Formula	Symmetry	Functional	Result
Ba2SrGa2As4	C2/m	r²SCAN+rVV10	C46 -0.3 GPa
LaCu2GeP	P4/nmm, no. 129	r²SCAN	shortest Cu–P distance 2.32 Å; shortest Cu–Ge distance 2.48 Å; shortest La–P distance 3.15 Å